Calculated properties

Sc2In3GaN6 (space group Cm, no. 8), As replacing N (As(N)) (site 6 of 6), 1 in 24
functional: HSE06
computed widest gap near the Fermi level: 1.611 eV
computed gap between filled and empty levels: 1.611 eV

ordered SrSe0.8Te0.2 (space group I4/m, no. 87), S replacing Se (S(Se)), 1 in 16
functional: HSE06
computed widest gap near the Fermi level: 2.922 eV
computed gap between filled and empty levels: 2.922 eV